Simulation summary

We ran DFT-r2SCAN on VWMo6 [Cmmm] and found that its unscreened plasma energy of free electrons is 7.71 eV, its least unscreened plasma energy over polarisations is 7.61 eV, its lowest plasmon is 11.01 eV, its plasmonic quality −ε1/ε2 at 633 nm is 0.05, its sunlight absorbed by an opaque piece is 35 % and its daylight through a 10 nm film is 15 %.
We ran DFT-r2SCAN on SrAu5In2 [Immm] and found that its unscreened plasma energy of free electrons is 5.32 eV, its least unscreened plasma energy over polarisations is 4.84 eV, its lowest plasmon is 9.56 eV, its plasmonic quality −ε1/ε2 at 633 nm is 0.74, its sunlight absorbed by an opaque piece is 28 % and its daylight through a 10 nm film is 26 %.
We ran DFT-r2SCAN on Ag4Zn3In [Immm] and found that its unscreened plasma energy of free electrons is 7.36 eV, its least unscreened plasma energy over polarisations is 6.45 eV, its lowest plasmon is 9.49 eV, its plasmonic quality −ε1/ε2 at 633 nm is 0.78, its sunlight absorbed by an opaque piece is 21 % and its daylight through a 10 nm film is 17 %.
When Mg6In2N [P4/mmm] is calculated with DFT-r2SCAN, the unscreened plasma energy of free electrons is 5.19 eV, the least unscreened plasma energy over polarisations is 4.94 eV, the lowest plasmon is 12.20 eV, the plasmonic quality −ε1/ε2 at 633 nm is 0.37, the sunlight absorbed by an opaque piece is 32 % and the daylight through a 10 nm film is 19 %.
When CaP5 [P21/m] is calculated with DFT-r2SCAN, the unscreened plasma energy of free electrons is 2.14 eV, the least unscreened plasma energy over polarisations is 0.93 eV, the lowest plasmon is 0.72 eV, the interband onset is 0.69 eV, the width of clear window above plasmon is 0.00 eV and the sunlight absorbed by an opaque piece is 68 %.
When YPd8P2 [C2/m] is calculated with DFT-r2SCAN, the unscreened plasma energy of free electrons is 3.56 eV, the least unscreened plasma energy over polarisations is 3.26 eV, the plasmonic quality −ε1/ε2 at 633 nm is 0.38, the sunlight absorbed by an opaque piece is 38 %, the daylight through a 10 nm film is 26 % and the width of hyperbolic range is 0.00 eV.
When NbCo4Ni [F-43m] is calculated with DFT-r2SCAN, the unscreened plasma energy of free electrons is 3.57 eV, the lowest plasmon is 9.58 eV, the sunlight absorbed by an opaque piece is 37 %, the daylight through a 10 nm film is 16 % and the mean interband ε2 from 800 to 2500 nm is 59.
We ran DFT-r2SCAN on Sc3AgGa2 [P-3m1] and found that its unscreened plasma energy of free electrons is 2.68 eV, its least unscreened plasma energy over polarisations is 2.47 eV, its lowest plasmon is 13.67 eV, its sunlight absorbed by an opaque piece is 48 %, its daylight through a 10 nm film is 26 % and its width of hyperbolic range is 0.00 eV.
When Pd5Zn2Al [Pbam] is calculated with DFT-r2SCAN, the unscreened plasma energy of free electrons is 4.46 eV, the least unscreened plasma energy over polarisations is 4.22 eV, the plasmonic quality −ε1/ε2 at 633 nm is 0.61, the sunlight absorbed by an opaque piece is 34 %, the daylight through a 10 nm film is 27 % and the width of hyperbolic range is 0.00 eV.
We ran r2SCAN+rVV10 on ScTe3 [P21/m] and found that its unscreened plasma energy of free electrons is 3.20 eV, its least unscreened plasma energy over polarisations is 0.50 eV, its lowest plasmon is 17.13 eV, its sunlight absorbed by an opaque piece is 56 %, its daylight through a 10 nm film is 44 % and its width of hyperbolic range is 0.73 eV.
When Sc3Pd2In [P4/mmm] is calculated with DFT-r2SCAN, the unscreened plasma energy of free electrons is 5.14 eV, the least unscreened plasma energy over polarisations is 4.64 eV, the lowest plasmon is 11.78 eV, the plasmonic quality −ε1/ε2 at 633 nm is 0.25, the sunlight absorbed by an opaque piece is 45 % and the daylight through a 10 nm film is 41 %.
When ScZr3 [Pmmn] is calculated with DFT-r2SCAN, the unscreened plasma energy of free electrons is 3.14 eV, the least unscreened plasma energy over polarisations is 2.95 eV, the lowest plasmon is 7.19 eV, the plasmonic quality −ε1/ε2 at 633 nm is 0.04, the sunlight absorbed by an opaque piece is 39 % and the daylight through a 10 nm film is 17 %.
When Y3Pd3Cu [Imm2] is calculated with DFT-r2SCAN, the unscreened plasma energy of free electrons is 3.58 eV, the least unscreened plasma energy over polarisations is 3.19 eV, the lowest plasmon is 11.13 eV, the plasmonic quality −ε1/ε2 at 633 nm is 0.19, the sunlight absorbed by an opaque piece is 41 % and the daylight through a 10 nm film is 33 %.
When Ba2Pt6GeSb [R-3m] is calculated with DFT-r2SCAN, the unscreened plasma energy of free electrons is 3.39 eV, the least unscreened plasma energy over polarisations is 2.13 eV, the lowest plasmon is 10.62 eV, the sunlight absorbed by an opaque piece is 48 %, the daylight through a 10 nm film is 30 % and the width of hyperbolic range is 0.00 eV.
When ZrTaSi2As2 [P4mm] is calculated with DFT-r2SCAN, the unscreened plasma energy of free electrons is 3.77 eV, the least unscreened plasma energy over polarisations is 2.08 eV, the lowest plasmon is 19.60 eV, the sunlight absorbed by an opaque piece is 51 %, the daylight through a 10 nm film is 24 % and the width of hyperbolic range is 0.00 eV.
We ran DFT-r2SCAN on Ti2RuRh [Fm-3m] and found that its unscreened plasma energy of free electrons is 4.64 eV, its lowest plasmon is 10.67 eV, its sunlight absorbed by an opaque piece is 44 %, its daylight through a 10 nm film is 21 % and its mean interband ε2 from 800 to 2500 nm is 31.